Simulation summary

Calculations on YNb₃Al₈ (R3m, No. 160) with MACE-MPA-0 (machine-learned potential) (remark: without LO-TO splitting) yield a maximum zone-center phonon frequency (no LO-TO splitting) of 510 1/cm.
Calculations on KLuSe₂ (P-3m1, No. 164) with DFT (r2SCAN) yield a lowest optical phonon frequency at Γ (imaginary shown as negative) of 80.99 1/cm, a mean electronic dielectric constant ε∞ of 4.967, a long-wavelength index of refraction (isotropic average) of 2.229 and a birefringence (ne − no) of -0.288.